{"compound": "a-InGaZnO4 (cooling rate 3 K/ps)", "system": "Zn atom (neighbours O at 1.94, 1.96, 2.11, 2.18 and 2.39 Å; nearest metal Ga at 2.87 Å; 2.77 Å from the defect) at interstitial H (charge 0; as H on metal; nearest metals Zn at 1.8 Å, Zn at 1.9 Å, Ga at 2.5 Å, Zn at 2.8 Å and Ga at 3.2 Å)", "method": "LAK on r²SCAN geometries", "remark": "a learned potential made the glass; the structure isn't a minimum in HSE06; this form is never the stable one in HSE06", "s-orbital spin population in the atom's PAW sphere [electrons]": -0.002, "p component of the local spin magnetization in the PAW sphere [electrons]": -0.003, "d contribution to the atomic spin moment inside the PAW sphere [electrons]": 0.000}